First-principles data

substrate-free film of 6 cation layers cut parallel to (10$\bar{1}$0) from a wurtzite-type GaN crystal (P63mc), 2×1 cell, bare, 1 Y_Ga per 33 Å² cell, dopants in the second cation layer | r2SCAN on r2SCAN+rVV10 geometries (remark: the same calculation in r2SCAN+rVV10 missed its lab check) | Y segregation energy relative to the slab centre (negative if favourable) -0.235 eV per Y
Si–N bond cleavage by aqueous HF$_{2}$⁻ in the silicon nitride cluster model SiF$_{3}$-N(SiH$_{3}$)$_{2}$, 2 added explicit waters, c(etchant) = 1 mol/L, along the associative path | LC-ωPBE-D3(BJ)/SMD//B3LYP-D4 (remark: this method missed its lab check; the change with temperature is unreliable; ωB97M-V's Si-N barriers are far below those from measured etch rates) | lg(k/s⁻¹) per bond from Eyring theory at 80 °C and c(etchant) = 1 mol/L 6.9
the reaction Ru(Me-amd)2* → Ru(CH3NC(CH3)NCH2)(Me-amd)* + H* on Al/Ru-terminated RuAl(110), Me-amd: N,N'-dimethylacetamidinate | harmonic transition-state theory on RPBE//rev-vdW-DF2 | decadic logarithm of the forward rate coefficient in s⁻¹ at 200 °C 6.8 | decadic logarithm of the forward rate coefficient in s⁻¹ at 300 °C 7.8 | decadic logarithm of the forward rate coefficient in s⁻¹ at 400 °C 8.6 | base-10 logarithm of the per-site reverse rate constant in s⁻¹ at 300 °C and unit coverages 5.1
gaseous CH3, name: methyl radical | binary-encounter-Bethe (BEB) theory on G0W0 levels//ωB97X-D3(BJ) (remark: not checked against measurements) | total electron-impact ionization cross section Q$_{ion}$(70 eV) 3.26 Å² | total electron-impact ionization cross section Q$_{ion}$(100 eV) 3.15 Å² | total electron-impact ionization cross section Q$_{ion}$(200 eV) 2.46 Å² | total electron-impact ionization cross section Q$_{ion}$(500 eV) 1.43 Å² | total electron-impact ionization cross section Q$_{ion}$(1000 eV) 0.859 Å²
a-InGaZnO$_{4}$ at a low density of 4.75 g/cm³, O atom (neighbours Ga at 1.87 Å (which has 4 O), In at 2.07 Å (5 O), In at 2.24 Å (6 O); 1.81 Å from the defect) at an O vacancy (charge +2; the missing O was bonded to 2 In and 1 Ga; nearest metals Ga at 2.1 Å, In at 2.3 Å, In at 3.2 Å, In at 3.2 Å and Zn at 4.0 Å) | LAK ΔSCF on r2SCAN geometries (remark: not checked against measurements; a learned potential made the glass; includes a lasting rearrangement of the glass; without the cell's charged background, about 0.2 eV higher per unit of positive charge) | ΔBE(O 1s) relative to the O mean in the defect-free film 0.40 eV
an adlayer of AlF on Al-terminated NiAl(100), 1.0 nm² cell | r2SCAN+rVV10//rev-vdW-DF2 (remark: not checked against measurements; lies above a mixture of thinner and denser layers in rev-vdW-DF2) | integral adsorption energy per adsorbate at 6.0 nm⁻² (negative if bound) -2.75 eV
Ba-substituted polar orthorhombic Hf$_{0.5}$Zr$_{0.5}$O$_{2}$ with Ba on 6.25% of cation sites and 3.12% of the O sites vacant to compensate it, -2% biaxially strained (001) film, disorder represented by a single Hf$_{15}$Zr$_{15}$Ba$_{2}$O$_{62}$ SQS, concerted polarization flip via Pbcm as the oxygens pass between cations from one side of their plane to the other | HSE06 on r2SCAN+rVV10 geometries (remark: not checked against measurements) | energy barrier for polarization reversal 128.7 meV per formula unit
pristine Mo(110), N atom (in C4H11NSi; bonded to 2 C and Si, and to Mo of the surface) of reacted SiH3(NEt2) (split into C4H11NSi (on Mo) and 2 × H (on Mo)), adsorption density 0.89 nm⁻² | PBEsol ΔSCF on r2SCAN+rVV10 geometries (remark: not checked against measurements; other products may be lower) | core-level N 1s binding-energy shift (relative to N bonded to 2 C and Si in gaseous SiH3(NEt2), after adding the adsorbate-free surface's work function) -0.21 eV
Si-doped tetragonal Hf$_{0.25}$Zr$_{0.75}$O$_{2}$ (P42/nmc) with 6.25% of the cation sites substituted, relaxed lattice parameters and positions (zero stress), one Zr$_{23}$Hf$_{7}$Si$_{2}$O$_{64}$ SQS, no configurational averaging | HSE06 on r2SCAN+rVV10 geometries (remark: the same calculation in r2SCAN+rVV10 missed its lab check; a more distorted form of the stress-free polar phase is lower) | relative energy with respect to the ferroelectric Pca2_1 phase -31.4 meV per formula unit
fluorinated monoclinic HfO2(-111), with 18.3 F per nm², surface Hf atom (bonded to 3 O and 4 F, and to S of the adsorbate; 2.1 Å below the adsorbate-free surface's top heavy atom) beside intact adsorbed H2S, coverage 0.76 per nm² | r2SCAN on r2SCAN+rVV10 geometries (remark: the surface is metastable, as it has a lower form; a bond of the surface opens) | initial-state Bader charge of Hf (no core hole) 2.69 e | Bader charge on core-ionised Hf, counting the hole's positive charge 2.82 e
HfSi$_{2}$ [Cmcm, No. 63], free-standing (110) nanofilm (thickness 1.89 nm), 32 atomic layers, symmetric Si termination, as-cut d$_{12}$ = 0.38 Å to the subsurface Si layer, T = 300 K, I ∥ [001] | PBEsol + non-self-consistent spin-orbit coupling on rescaled r2SCAN geometries (remark: not checked against measurements) | G$_{ball}$/W (ΔE$_{F}$ = -0.2 eV) 6.00 G₀/nm | G$_{ball}$/W (ΔE$_{F}$ = -0.1 eV) 6.30 G₀/nm | G$_{ball}$/W (ΔE$_{F}$ = +0.1 eV) 5.88 G₀/nm | G$_{ball}$/W (ΔE$_{F}$ = +0.2 eV) 6.30 G₀/nm
Cu [Fm$\bar{3}$m, No. 225], decohesion at a (100) layer of interstitial boron atoms, 1 B per 4 primitive in-plane unit cells (planar density 3.92 × 10¹⁴ cm⁻²), electrically neutral cell, fracture plane between layers 1.79 Å apart, B inside the crystal before fracture | DFT (r2SCAN) | q$_{Bader}$(B) -0.22 e | closest B-Cu contact 1.91 Å
gas-phase ion-pair formation e⁻ + S(OH)(OtBu) → S(OtBu)⁺ (as loosely held pieces) + OH⁻ + e⁻ | ωB97M-V//ωB97X-D3(BJ) (remark: not checked against measurements) | thermodynamic energy threshold E$_{thr}$ at 0 K 9.28 eV
c-In$_{2}$O$_{3}$, nearest-neighbor $\mathrm{N_{O}}$–$\mathrm{V_{O}}$ pair, spin-polarized, total moment 1 μB at charge state +2 and 0 μB at charge state +1, not the lowest-energy structure but a metastable one at charge state +1 | HISS + one-dimensional multiphonon theory with HSE06 coupling (remark: one charge is never the lowest (negative U); depends on where the coupling is taken; such values missed their lab check badly, and real capture can be far faster) | electron capture cross-section σ$_{n}$ at 300 K via direct multiphonon emission, defect charge q = +2 before capture 8.7e-15 cm²
MgZnSe2 [P-4m2], Ru on Mg's site, an ordered alloy | r2SCAN+rVV10 with HSE06 band edges | highest stable defect charge state 2 e | lower end of the stable charge-state range -1 e
HfSiO4 [I41/amd], vacancy of Si, charge +2, spin 2, about Cs symmetry, nucleus: O with 1 O at 1.32 Å and 1 Hf at 2.27 Å, 6.44 Å from the atom with the most spin | DD-PBE0 on HSE06 geometries (remark: a lower, rearranged state exists; the state is in doubt) | ¹⁷O Fermi contact term -13.3 MHz | ¹⁷O dipolar hyperfine coupling T (A∥ = a$_{iso}$ + 2T) -23.9 MHz | spin density integrated over the atom's Voronoi cell 0.554 electrons